Computed values

ZnMg5O6 (R3), aluminum at the magnesium position (site 3 of 3), sublattice concentration 1/20 by MS1 -> calculated maximum gap around the Fermi energy 3.219 eV, calculated HOMO-LUMO gap 0.000 eV